Simulation summary

Task: estimate the r2SCAN meta-GGA result for IrSiV6 [Pm-3, No. 200].
Answer: K_0 230 GPa

Task: estimate the HSE06 hybrid DFT result for PtSe [P42/mmc, No. 131].
Answer: computed energy gap 0.93 eV